| formula | symmetry | functional | remark | result |
|---|---|---|---|---|
| Na8Tl7PbNi8F48 | P312 | DFT-HSE06 | - | density 5.15 g/cm³; energy above competing phases 28 meV/atom |
| Ga<sub>3</sub>Ir(NO<sub>2</sub>)<sub>4</sub>(NO<sub>3</sub>)<sub>16</sub> | #1 | DFT-r2SCAN | the magnetic order is undecided | net magnetic moment 0.0 μB/atom |
| (0 1 0) BaHfSe<sub>3</sub> surface | #2 | r2SCAN+rVV10 | - | surface energy 0.4 J/m2 |
| ZnAl4S7 | Pmn21 | an optimally tuned hybrid (PBE-based, with a spin-orbit correction) | - | theoretical excess of the least direct gap over the band gap, by the optimally tuned hybrid 0.11 eV |
| α-magnesium orthogermanate | - | HSE06 with spin-orbit coupling where it matters, at 300 K | - | density-of-states mass of the electrons in HSE06 0.39 mₑ |
| stannite-type Cu<sub>2</sub>ZnSiTe<sub>4</sub> | - | r2SCAN+rVV10 | - | volume 26 Å³/atom |
| La<sub>4</sub>Mg<sub>3</sub>In | #229 | DFT-r2SCAN | - | bulk modulus 38 GPa |
| (0 1 1) TlTeF<sub>5</sub> surface | #62 | r2SCAN+rVV10 | - | surface energy 0.3 J/m2 |